DFT results

We ran DFT (r2SCAN) on UGa3 [Pm-3m] and found that its mean Bader basin volume V_Bader of U is 21.2 Å^3 and its mean Bader basin volume V_Bader of Ga is 18.6 Å^3.

We ran DFT (r2SCAN) on Zr2ZnSi [P2_1/m, No. 11] and found that its zirconium 4d density of states at the Fermi energy per eV per zirconium atom is 1.03, its zinc 3d density of states at the Fermi energy per eV per zinc atom is 0.028 and its silicon 3p density of states at the Fermi energy per eV per silicon atom is 0.082.

We ran DFT (r2SCAN) on ScMo2AlC2 [P6_3/mmc, No. 194] and found that its magnitude of C_Q(Mo) is 0.278 MHz, its highest Mo NQR frequency is 0.083 MHz, its principal EFG component V_zz at the Al site is -3.77 ×10²¹ V/m², its aluminum electric field gradient (EFG) asymmetry parameter is 0.00, its magnitude of C_Q(Al) is 13.4 MHz and its highest Al NQR frequency is 4.01 MHz.

When Ta2Al [I4_1/amd, No. 141] is calculated with DFT (r2SCAN), the elastic constant C11 is 211 GPa, the elastic constant C12 is 192 GPa, the elastic constant C13 is 132 GPa, the elastic constant C33 is 283 GPa, the elastic constant C44 is 105 GPa and the elastic constant C66 is 162 GPa.

When C8H8Cl2N2 [P2_1/c, No. 14] is calculated with r2SCAN+rVV10 shifted to the HSE06 gap, the photon energy hν at the 1 per micron onset of direct absorption is 4.31 eV, the calculated offset of the absorption onset above the band gap is 0.03 eV, the photon energy hν at the 10 per micron onset of direct absorption is 4.42 eV, the absorption coefficient at 589 nm from direct transitions is 0.00 per μm and the ideal solar conversion efficiency of a 0.5 micron thick PV cell without phonon-assisted absorption is 0.0 %.

We ran DFT (r2SCAN) on SnB4S7 [Pmn21] and found that its electron density-of-states effective mass is 1.2 m₀, its N_C (300 K) is 3.4e+19 cm⁻³, its energy offset of the second conduction band from the first is 0.00 eV, its m_h is 0.75 m₀, its m_dh* is 0.76 m₀ and its valence-band effective DOS at 300 K is 1.7e+19 cm⁻³.

We ran DFT (r2SCAN) on Ag2Rh3O8 [C2/m, No. 12] and found that its Rh–O nearest-neighbor distance is 1.94 Å and its Ag–O nearest-neighbor distance is 2.20 Å.

We ran DFT (r2SCAN) on Ni4RuPt3 [C2/m, No. 12] and found that its elastic constant C11 is 339 GPa, its elastic constant C12 is 180 GPa, its elastic constant C13 is 139 GPa, its elastic constant C22 is 328 GPa, its elastic constant C23 is 182 GPa and its elastic constant C33 is 365 GPa.

When Y3S2 [R-3m, No. 166] is calculated with DFT (r2SCAN), the mean imaginary part of the interband dielectric function from 800 to 2500 nm is 27.

We ran DFT (r2SCAN) on ZrMo [Imma] and found that its formation enthalpy is -0.01 eV/atom.

When LaPd3Al5 [Cmcm, No. 63] is calculated with DFT (r2SCAN), the small-sphere absorption in water over the 400–700 nm range is 23 μm²/μm³ and the small-sphere absorption in water over the 700–1350 nm range is 4.9 μm²/μm³.

We ran DFT (r2SCAN) on EuRhTeO6 [P-31c] and found that its magnitude of the Eu spin magnetic moment with spin-orbit coupling is 6.11 Bohr magnetons and its total spin moment (SOC included) is 5.98 μB per formula unit.

We ran DFT (r2SCAN) on CdSO3 [P2_1/c, No. 14] and found that its energy separation ΔE to the next valence band is 0.16 eV.

When Ti3NbIr2 [Cmmm, No. 65] is calculated with DFT (r2SCAN), the small-sphere absorption in water over the 400–700 nm range is 11 μm²/μm³ and the small-sphere absorption in water over the 700–1350 nm range is 2.6 μm²/μm³.

When YSc2Ir3 [P4/mmm, No. 123] is calculated with DFT (r2SCAN), the ε_1 at 633 nm is -9.2 and the Im(ε) at 633 nm is 12.

When ErRh3Si2 [Imma, No. 74] is calculated with DFT (r2SCAN), the bare intraband plasma frequency ħω_p is 2.61 eV, the smallest principal Drude plasma energy ħω_p is 1.72 eV, the lowest bulk plasmon energy is 19.83 eV, the solar absorptance of an opaque sample is 46 %, the daylight transmission at 10 nm thickness is 23 % and the spectral width of the hyperbolic regime is 0.00 eV.

We ran DFT (r2SCAN) on YMgPd4Ga2 [R-3m, No. 166] and found that its CIE L* is 80, its a* coordinate in CIELAB color space is 8, its CIELAB b* is 21 and its colour coordinate C* (CIELAB) is 22.

When Sc6AgAu5 [Cmmm] is calculated with DFT (r2SCAN), the (ρλ)_max (worst transport axis) is 14.8 ×10⁻¹⁶ Ω m².

When Rb2KVS4 [Pmmn, No. 59] is calculated with hybrid DFT (HSE06), the calculated minimum vertical gap between the valence and conduction bands is 2.31 eV and the calculated band gap with SOC is 2.31 eV.

We ran r2SCAN+U+rVV10 shifted to the HSE06 gap on C12H24Ba2Cl2N4NiO18 [P-1, No. 2] and found that its static index of refraction (electronic only) is 1.65, its optical dielectric constant is 2.72, its n at 589 nm is 1.68, its optical anisotropy Δn in the long-wavelength limit is 0.199, its birefringence at 589 nm is 0.221 and its Abbe's number is 32.

When PuTiF7 [P21] is calculated with r2SCAN+U, the mean Bader basin volume V_Bader of Pu is 17.7 Å^3, the mean Bader basin volume V_Bader of Ti is 6.5 Å^3 and the mean Bader basin volume V_Bader of F is 15.2 Å^3.

We ran r2SCAN+rVV10 on Tl5Nb2S4Cl9 [Immm, No. 71] and found that its hole eff. mass (a direction) is 0.83 m₀, its m_h* (∥ c) is 17 m₀ and its effective mass of holes in the b direction is 43 m₀.

When Pd6AuSb [P4/mmm, No. 123] is calculated with DFT (r2SCAN), the principal EFG component V_zz at the Sb site is -0.48 ×10²¹ V/m², the antimony electric field gradient (EFG) asymmetry parameter is 0.00, the magnitude of C_Q(Sb) is 6.34 MHz and the highest Sb NQR frequency is 1.90 MHz.

When Cs2U3(HPO3)4(PO4)2 [C2/m, No. 12] is calculated with r2SCAN+U, the electron density-of-states effective mass is 12 m₀, the N_C (300 K) is 1e+21 cm⁻³, the separation between the lowest conduction band and the next one of the same spin is 0.00 eV, the energy offset to the CBM of the other spin channel is 0.75 eV, the m_dh* is 16 m₀ and the valence-band effective DOS at 300 K is 1.6e+21 cm⁻³.

When TlSr(CO3)2 [C2/c, No. 15] is calculated with hybrid DFT (HSE06), the calculated bandgap is 0.00 eV.

We ran DFT (r2SCAN) on BaPt2Sn2 [P4/nmm, No. 129] and found that its (ρλ)_max (worst transport axis) is 46.1 ×10⁻¹⁶ Ω m².

When Rb3YNb2O8 [P-3m1, No. 164] is calculated with r2SCAN shifted to the HSE06 gap, the n_o(589 nm) is 1.78 and the refractive index along the c axis at 589 nm is 1.84.

We ran DFT (r2SCAN) on RbAg2PSe3S [Cm, No. 8] and found that its r²SCAN energy gap without spin-orbit interaction is 1.05 eV.

We ran DFT (r2SCAN) on BaCa(BO3)F [Cm] and found that its elastic constant C44 is 25.1 GPa, its elastic constant C55 is 32.4 GPa, its elastic constant C66 is 6.8 GPa, its elastic constant C15 is -1.7 GPa, its elastic constant C25 is -1.3 GPa and its elastic constant C35 is 0.5 GPa.

When ScMg2Ag2 [Cmmm, No. 65] is calculated with DFT (r2SCAN), the formation enthalpy is -0.14 eV/atom.

When HfTa2Ir9 [P4/mmm, No. 123] is calculated with DFT (r2SCAN), the ε_1 at 633 nm is 17 and the Im(ε) at 633 nm is 21.

When CrNi2Ir [I-4m2, No. 119] is calculated with DFT (r2SCAN), the spectral width of the hyperbolic regime is 0.00 eV and the mean imaginary part of the interband dielectric function from 800 to 2500 nm is 75.